Relaxed structures from a DFT study of Zr(CH2)(CH3) adsorbed on Al-terminated D023-ZrAl3(110)

They can include metastable forms and reference structures, such as a clean host or a free molecule. Learned potentials proposed many of the starting structures, and made any amorphous part.

A slab (Al66C2H5Zr19), relaxed in rev-vdW-DF2 with the first 48 atoms held:
92
Lattice="12.1265 0 0 -0.2084 12.1247 0 0 0 25" pbc="T T F"
Al 6.063 0 6
Al 0.993 1.01 6
Al 8.05 2.021 6
Al 2.979 3.031 6
Al 10.036 4.042 6
Al 4.966 5.052 6
Al -0.104 6.062 6
Al 6.952 7.073 6
Al 1.882 8.083 6
Al 8.938 9.094 6
Al 3.869 10.104 6
Al 10.925 11.114 6
Al 3.529 0.505 7.417
Zr 10.662 1.439 7.417
Zr 5.437 2.602 7.417
Al 0.444 3.537 7.417
Al 7.502 4.546 7.417
Zr 2.508 5.481 7.417
Zr 9.41 6.644 7.417
Al 4.416 7.579 7.417
Al 11.474 8.588 7.417
Zr 6.481 9.523 7.417
Zr 1.256 10.685 7.417
Al 8.389 11.62 7.417
Al 6.063 0 8.834
Al 0.993 1.01 8.834
Al 8.05 2.021 8.834
Al 2.979 3.031 8.834
Al 10.036 4.042 8.834
Al 4.966 5.052 8.834
Al -0.104 6.062 8.834
Al 6.952 7.073 8.834
Al 1.882 8.083 8.834
Al 8.938 9.094 8.834
Al 3.869 10.104 8.834
Al 10.925 11.114 8.834
Zr 3.451 0.581 10.25
Al 10.584 1.516 10.25
Al 5.515 2.525 10.25
Zr 0.522 3.46 10.25
Zr 7.423 4.623 10.25
Al 2.43 5.558 10.25
Al 9.488 6.567 10.25
Zr 4.495 7.502 10.25
Zr 11.396 8.665 10.25
Al 6.403 9.599 10.25
Al 1.334 10.608 10.25
Zr 8.467 11.543 10.25
Al 6.092 0.003 11.62
Al 8.05 2.026 11.576
Al 10.04 4.038 11.591
Al -0.101 6.055 11.59
Al 1.88 8.086 11.578
Al 3.878 10.08 11.618
Al 0.997 1.023 11.716
Al 2.967 3.025 11.715
Al 4.98 5.048 11.733
Al 6.938 7.056 11.725
Al 8.954 9.106 11.721
Al 10.929 11.1 11.729
Al 3.562 0.489 12.979
Zr 6.476 9.526 13.037
Zr 10.654 1.439 13.056
Zr 5.431 2.575 13.105
Zr 2.506 5.473 13.06
Zr 9.422 6.631 13.054
Zr 1.295 10.708 13.13
Al 0.501 3.479 13.298
Al 7.433 4.607 13.422
Al 4.467 7.533 13.399
Al 11.411 8.657 13.418
Al 8.417 11.57 13.374
Al 8.065 2.024 14.221
Al -0.103 6.054 14.247
Al 1.862 8.059 14.211
Al 10.035 4.038 14.25
Al 5.855 12.123 14.309
Al 3.895 10.05 14.419
Al 6.939 7.072 14.537
Al 8.93 9.106 14.531
Al 4.978 5.103 14.568
Al 10.847 11.096 14.555
Al 0.825 0.939 14.67
Al 3.066 3.126 14.672
Zr 3.414 0.36 15.615
C 1.965 2.031 16.093
H 1.217 2.804 16.33
C 3.679 10.438 16.613
H 4.092 9.424 16.747
H 2.284 1.658 17.105
H 2.687 10.426 17.114
H 4.393 11.091 17.184

A slab (Al66C2H5Zr19), relaxed in rev-vdW-DF2 with the first 48 atoms held:
92
Lattice="12.1265 0 0 -0.2084 12.1247 0 0 0 25" pbc="T T F"
Al 6.063 0 6
Al 0.993 1.01 6
Al 8.05 2.021 6
Al 2.979 3.031 6
Al 10.036 4.042 6
Al 4.966 5.052 6
Al -0.104 6.062 6
Al 6.952 7.073 6
Al 1.882 8.083 6
Al 8.938 9.094 6
Al 3.869 10.104 6
Al 10.925 11.114 6
Al 3.529 0.505 7.417
Zr 10.662 1.439 7.417
Zr 5.437 2.602 7.417
Al 0.444 3.537 7.417
Al 7.502 4.546 7.417
Zr 2.508 5.481 7.417
Zr 9.41 6.644 7.417
Al 4.416 7.579 7.417
Al 11.474 8.588 7.417
Zr 6.481 9.523 7.417
Zr 1.256 10.685 7.417
Al 8.389 11.62 7.417
Al 6.063 0 8.834
Al 0.993 1.01 8.834
Al 8.05 2.021 8.834
Al 2.979 3.031 8.834
Al 10.036 4.042 8.834
Al 4.966 5.052 8.834
Al -0.104 6.062 8.834
Al 6.952 7.073 8.834
Al 1.882 8.083 8.834
Al 8.938 9.094 8.834
Al 3.869 10.104 8.834
Al 10.925 11.114 8.834
Zr 3.451 0.581 10.25
Al 10.584 1.516 10.25
Al 5.515 2.525 10.25
Zr 0.522 3.46 10.25
Zr 7.423 4.623 10.25
Al 2.43 5.558 10.25
Al 9.488 6.567 10.25
Zr 4.495 7.502 10.25
Zr 11.396 8.665 10.25
Al 6.403 9.599 10.25
Al 1.334 10.608 10.25
Zr 8.467 11.543 10.25
Al 8.052 2.018 11.593
Al 10.039 4.046 11.585
Al -0.104 6.048 11.612
Al 1.896 8.083 11.613
Al 3.864 10.101 11.585
Al 5.858 12.122 11.593
Al 1.009 1.008 11.733
Al 2.969 3.011 11.723
Al 4.986 5.063 11.723
Al 6.955 7.057 11.734
Al 8.944 9.108 11.725
Al 10.911 11.108 11.725
Zr 2.509 5.48 13.03
Al 11.485 8.578 12.993
Zr 10.658 1.453 13.053
Zr 5.452 2.588 13.057
Zr 9.449 6.666 13.143
Zr 6.467 9.526 13.053
Zr 1.235 10.646 13.142
Al 8.432 11.578 13.275
Al 3.461 0.56 13.428
Al 0.5 3.5 13.374
Al 7.445 4.614 13.428
Al 4.453 7.523 13.374
Al 10.039 4.022 14.232
Al 3.888 10.101 14.232
Al 8.051 2.021 14.256
Al -0.07 6.062 14.301
Al 1.881 8.05 14.303
Al 5.855 12.123 14.256
Al 2.969 3.031 14.533
Al 4.965 5.063 14.533
Al 1.009 1.086 14.564
Al 6.875 7.056 14.563
Al 8.771 9.007 14.664
Al 11.009 11.281 14.664
Zr 11.426 8.626 15.725
C 9.851 10.183 16.051
H 9.075 10.948 16.21
H 10.151 9.887 17.09
C 0.004 7.905 17.735
H 0.784 7.132 17.777
H 11.242 7.518 18.273
H 0.373 8.787 18.295

A slab (Al66C2H5Zr19), relaxed in rev-vdW-DF2 with the first 48 atoms held:
92
Lattice="12.1265 0 0 -0.2084 12.1247 0 0 0 25" pbc="T T F"
Al 6.063 0 6
Al 0.993 1.01 6
Al 8.05 2.021 6
Al 2.979 3.031 6
Al 10.036 4.042 6
Al 4.966 5.052 6
Al -0.104 6.062 6
Al 6.952 7.073 6
Al 1.882 8.083 6
Al 8.938 9.094 6
Al 3.869 10.104 6
Al 10.925 11.114 6
Al 3.529 0.505 7.417
Zr 10.662 1.439 7.417
Zr 5.437 2.602 7.417
Al 0.444 3.537 7.417
Al 7.502 4.546 7.417
Zr 2.508 5.481 7.417
Zr 9.41 6.644 7.417
Al 4.416 7.579 7.417
Al 11.474 8.588 7.417
Zr 6.481 9.523 7.417
Zr 1.256 10.685 7.417
Al 8.389 11.62 7.417
Al 6.063 0 8.834
Al 0.993 1.01 8.834
Al 8.05 2.021 8.834
Al 2.979 3.031 8.834
Al 10.036 4.042 8.834
Al 4.966 5.052 8.834
Al -0.104 6.062 8.834
Al 6.952 7.073 8.834
Al 1.882 8.083 8.834
Al 8.938 9.094 8.834
Al 3.869 10.104 8.834
Al 10.925 11.114 8.834
Zr 3.451 0.581 10.25
Al 10.584 1.516 10.25
Al 5.515 2.525 10.25
Zr 0.522 3.46 10.25
Zr 7.423 4.623 10.25
Al 2.43 5.558 10.25
Al 9.488 6.567 10.25
Zr 4.495 7.502 10.25
Zr 11.396 8.665 10.25
Al 6.403 9.599 10.25
Al 1.334 10.608 10.25
Zr 8.467 11.543 10.25
Al 8.044 2.02 11.591
Al 10.037 4.04 11.586
Al -0.102 6.061 11.588
Al 1.875 8.091 11.592
Al 3.876 10.094 11.636
Al 5.864 12.112 11.626
Al 0.997 1.012 11.707
Al 2.969 3.034 11.7
Al 4.981 5.052 11.723
Al 6.939 7.059 11.716
Al 8.953 9.105 11.715
Al 10.921 11.096 11.713
Al 3.545 0.457 12.982
Zr 9.425 6.629 13.046
Zr 6.488 9.522 13.011
Zr 10.677 1.438 13.052
Zr 5.406 2.566 13.127
Zr 2.512 5.482 13.068
Zr 1.265 10.679 13.086
Al 0.525 3.464 13.429
Al 7.433 4.604 13.422
Al 4.479 7.546 13.411
Al 11.403 8.655 13.425
Al 8.45 11.564 13.384
Al 8.088 2.046 14.239
Al 10.045 4.044 14.238
Al -0.105 6.064 14.241
Al 1.865 8.059 14.242
Al 6.159 0.038 14.372
Al 3.815 10.069 14.388
Al 4.982 5.113 14.535
Al 6.954 7.083 14.527
Al 8.93 9.103 14.533
Al 10.881 11.116 14.548
Al 0.995 0.988 14.587
Al 2.992 3.165 14.714
Zr 3.647 0.68 15.642
C 4.9 11.097 15.895
H 5.633 10.305 16.112
C 3.241 2.615 16.868
H 4.629 11.47 16.933
H 2.817 3.612 17.073
H 4.245 2.617 17.343
H 2.557 1.916 17.418

A slab (Al66C2H5Zr19), relaxed in rev-vdW-DF2 with the first 48 atoms held:
92
Lattice="12.1265 0 0 -0.2084 12.1247 0 0 0 25" pbc="T T F"
Al 6.063 0 6
Al 0.993 1.01 6
Al 8.05 2.021 6
Al 2.979 3.031 6
Al 10.036 4.042 6
Al 4.966 5.052 6
Al -0.104 6.062 6
Al 6.952 7.073 6
Al 1.882 8.083 6
Al 8.938 9.094 6
Al 3.869 10.104 6
Al 10.925 11.114 6
Al 3.529 0.505 7.417
Zr 10.662 1.439 7.417
Zr 5.437 2.602 7.417
Al 0.444 3.537 7.417
Al 7.502 4.546 7.417
Zr 2.508 5.481 7.417
Zr 9.41 6.644 7.417
Al 4.416 7.579 7.417
Al 11.474 8.588 7.417
Zr 6.481 9.523 7.417
Zr 1.256 10.685 7.417
Al 8.389 11.62 7.417
Al 6.063 0 8.834
Al 0.993 1.01 8.834
Al 8.05 2.021 8.834
Al 2.979 3.031 8.834
Al 10.036 4.042 8.834
Al 4.966 5.052 8.834
Al -0.104 6.062 8.834
Al 6.952 7.073 8.834
Al 1.882 8.083 8.834
Al 8.938 9.094 8.834
Al 3.869 10.104 8.834
Al 10.925 11.114 8.834
Zr 3.451 0.581 10.25
Al 10.584 1.516 10.25
Al 5.515 2.525 10.25
Zr 0.522 3.46 10.25
Zr 7.423 4.623 10.25
Al 2.43 5.558 10.25
Al 9.488 6.567 10.25
Zr 4.495 7.502 10.25
Zr 11.396 8.665 10.25
Al 6.403 9.599 10.25
Al 1.334 10.608 10.25
Zr 8.467 11.543 10.25
Al 8.045 2.003 11.622
Al 10.049 4.034 11.631
Al 12.02 6.064 11.568
Al 1.886 8.083 11.587
Al 3.87 10.103 11.583
Al 5.854 12.122 11.573
Al 1.004 1.031 11.727
Al 2.977 3.02 11.714
Al 4.974 5.067 11.72
Al 6.959 7.072 11.705
Al 8.958 9.105 11.716
Al 10.911 11.106 11.72
Zr 10.644 1.449 13.048
Al 7.505 4.557 13.049
Zr 1.269 10.675 13.043
Zr 5.445 2.605 13.068
Zr 2.524 5.473 13.071
Zr 9.439 6.634 13.054
Zr 6.483 9.508 13.054
Al 3.468 0.559 13.413
Al 0.469 3.492 13.426
Al 11.409 8.667 13.42
Al 8.432 11.574 13.391
Al 4.532 7.46 13.475
Al -0.068 6.093 14.198
Al 1.901 8.084 14.232
Al 3.869 10.082 14.23
Al 5.841 12.106 14.218
Al 8.024 2.006 14.313
Al 10.046 4.055 14.449
Al 0.991 1.014 14.53
Al 2.928 2.997 14.519
Al 8.945 9.127 14.537
Al 10.904 11.12 14.532
Al 7.025 7.064 14.591
Al 4.832 5.022 14.856
Zr 7.524 4.487 15.772
C 9.726 4.36 16.613
C 5.564 4.696 16.735
H 10.806 4.213 16.777
H 9.519 5.385 17.003
H 5.107 3.771 17.134
H 9.246 3.605 17.283
H 5.333 5.55 17.394

A slab (Al66C2H5Zr19), relaxed in rev-vdW-DF2 with the first 48 atoms held:
92
Lattice="12.1265 0 0 -0.2084 12.1247 0 0 0 25" pbc="T T F"
Al 6.063 0 6
Al 0.993 1.01 6
Al 8.05 2.021 6
Al 2.979 3.031 6
Al 10.036 4.042 6
Al 4.966 5.052 6
Al -0.104 6.062 6
Al 6.952 7.073 6
Al 1.882 8.083 6
Al 8.938 9.094 6
Al 3.869 10.104 6
Al 10.925 11.114 6
Al 3.529 0.505 7.417
Zr 10.662 1.439 7.417
Zr 5.437 2.602 7.417
Al 0.444 3.537 7.417
Al 7.502 4.546 7.417
Zr 2.508 5.481 7.417
Zr 9.41 6.644 7.417
Al 4.416 7.579 7.417
Al 11.474 8.588 7.417
Zr 6.481 9.523 7.417
Zr 1.256 10.685 7.417
Al 8.389 11.62 7.417
Al 6.063 0 8.834
Al 0.993 1.01 8.834
Al 8.05 2.021 8.834
Al 2.979 3.031 8.834
Al 10.036 4.042 8.834
Al 4.966 5.052 8.834
Al -0.104 6.062 8.834
Al 6.952 7.073 8.834
Al 1.882 8.083 8.834
Al 8.938 9.094 8.834
Al 3.869 10.104 8.834
Al 10.925 11.114 8.834
Zr 3.451 0.581 10.25
Al 10.584 1.516 10.25
Al 5.515 2.525 10.25
Zr 0.522 3.46 10.25
Zr 7.423 4.623 10.25
Al 2.43 5.558 10.25
Al 9.488 6.567 10.25
Zr 4.495 7.502 10.25
Zr 11.396 8.665 10.25
Al 6.403 9.599 10.25
Al 1.334 10.608 10.25
Zr 8.467 11.543 10.25
Al 6.085 0.01 11.607
Al 8.037 2.011 11.638
Al 10.028 4.029 11.6
Al 12.02 6.056 11.587
Al 1.873 8.088 11.578
Al 3.866 10.089 11.641
Al 0.998 1.024 11.707
Al 2.982 3.037 11.708
Al 4.987 5.057 11.722
Al 6.942 7.048 11.716
Al 8.964 9.107 11.718
Al 10.921 11.107 11.722
Al 3.525 0.505 13.017
Zr 2.506 5.498 13.045
Zr 6.492 9.506 13.022
Zr 10.693 1.433 13.111
Zr 5.463 2.565 13.112
Zr 9.424 6.637 13.05
Zr 1.265 10.687 13.066
Al 0.529 3.462 13.418
Al 7.443 4.615 13.409
Al 4.464 7.556 13.375
Al 11.414 8.654 13.418
Al 8.466 11.552 13.354
Al -0.1 6.062 14.242
Al 1.879 8.077 14.231
Al 8.077 2.047 14.32
Al 10.046 4.058 14.26
Al 5.853 11.918 14.269
Al 3.839 10.143 14.364
Al 4.966 5.133 14.529
Al 6.936 7.072 14.529
Al 8.95 9.106 14.543
Al 2.99 3.118 14.569
Al 10.899 11.093 14.558
Al 1.086 0.99 14.717
C 6.321 1.4 15.427
H 5.644 2.287 15.58
Zr 3.711 0.699 15.68
H 6.886 1.281 16.37
C 1.761 0.549 16.883
H 0.689 0.559 17.136
H 1.904 11.648 17.159
H 2.226 1.305 17.563
